Formula	Symmetry	Case	Functional	Remark	Result
Ba6SrZr(BO3)6	R-3, No. 148	V_Ba	r2SCAN with HSE06 band edges	further charges may be stable	transition level above valence band (-1/-2) 1.90 eV; transition level below conduction band (-1/-2) 3.98 eV
CaSnF6	R-3	interstitial H	hybrid DFT (HSE06)	further charges may be stable	transition level above valence band (+1/-1) 6.35 eV; transition level below conduction band (+1/-1) 1.80 eV
In2(CN2)3	R-3c, No. 167	Mg_In	DD-RSH-CAM	further charges may be stable	transition level above valence band (0/-1) 1.18 eV; transition level below conduction band (0/-1) 3.51 eV
β-gallium(II) sulfide	P63/mmc, No. 194	As_S	DD-RSH-CAM	further charges may be stable	transition level above valence band (0/-1) 0.87 eV; transition level below conduction band (0/-1) 1.82 eV
Ag2CdSnSeS3	Cm, No. 8	Nd_Cd	r2SCAN+rVV10 with HSE06 band edges	4f levels left out	transition level above valence band (+1/0) 1.11 eV; transition level below conduction band (+1/0) 0.02 eV
scheelite calcium tungstate	-	N_O	hybrid DFT (HSE06)	-	transition level above valence band (0/-1) 2.23 eV; transition level below conduction band (0/-1) 3.46 eV
3R-MoSe2	R3m	interstitial Mo	r2SCAN+rVV10 with HSE06 band edges	-	transition level above valence band (+3/+2) 0.10 eV; transition level below conduction band (+3/+2) 1.31 eV; transition level above valence band (+2/+1) 0.31 eV; transition level below conduction band (+2/+1) 1.10 eV; transition level above valence band (+1/0) 0.93 eV; transition level below conduction band (+1/0) 0.48 eV
monoclinic HfO2	P21/c	interstitial H next to interstitial N	DFT (r2SCAN)	H_i–N_i can rearrange into a lower defect	transition level above valence band (+4/+3) 0.05 eV; transition level above valence band (+3/+2) 1.02 eV; transition level above valence band (+2/0) 1.26 eV
CaF2	Fm-3m	La on Ca's site next to O on F's site	DFT (r2SCAN)	-	transition level above valence band (+1/0) 1.88 eV
Ga3AlSb4	P-43m	Sb on Al's site	hybrid DFT (HSE06)	-	transition level above valence band (+2/+1) 0.55 eV; transition level below conduction band (+2/+1) 0.51 eV; transition level above valence band (+1/0) 0.87 eV; transition level below conduction band (+1/0) 0.19 eV
NaInSnS4	I-4	F on S's site	r2SCAN+rVV10 with HSE06 band edges	further charges may be stable	transition level above valence band (+1/-1) 2.09 eV; transition level below conduction band (+1/-1) 1.08 eV
cubic potassium antimonide	Fm-3m, No. 225	V_Sb	r2SCAN+rVV10 with HSE06 band edges	-	transition level above valence band (+2/+1) 0.69 eV; transition level below conduction band (+2/+1) 0.78 eV; transition level above valence band (+1/0) 1.46 eV; transition level below conduction band (+1/0) 0.01 eV